First-principles data

crystal & symmetry & theory & result \\
\hline
BaTa$_2$S$_6$ & C2/m, no. 12 & r2SCAN+rVV10 & electron effective mass 1.10 m₀ \\
Ag$_2$Mn$_2$GeS$_6$ & C2/m, no. 12 & r2SCAN & average QTAIM charge of Ag 0.49 e; average QTAIM charge of Mn 1.33 e; average QTAIM charge of Ge 1.42 e; average QTAIM charge of S -0.84 e \\
In$_4$Sn & C2/m, no. 12 & r2SCAN & In 5s partial density of states at the Fermi level per eV per In atom 0.13; In 5p partial density of states at the Fermi level per eV per In atom 0.27; Sn 5s partial density of states at the Fermi level per eV per Sn atom 0.071; Sn 5p partial density of states at the Fermi level per eV per Sn atom 0.45 \\
NiRu$_2$Ir$_6$ & C2/m, no. 12 & r2SCAN & V$_{zz}$ at the Ni nucleus 1.43 ×10²¹ V/m²; asymmetry parameter of the electric field gradient at Ni 0.17; abs(C$_Q$) for Ni 5.61 MHz; Ni NQR frequency ν$_{NQR}$ (highest line) 2.82 MHz; V$_{zz}$ at the Ru nucleus -1.92 ×10²¹ V/m²; asymmetry parameter of the electric field gradient at Ru 0.02 \\